Calculations on HgZn3Te2Se2 (No. 8) with revPBE (remark: doubtful: it includes the strain energy of another functional's geometry) yield an excess enthalpy over a mechanical mixture of Cm HgZn3Se4 and Cm HgZn3Te4 of 28.08 meV/atom.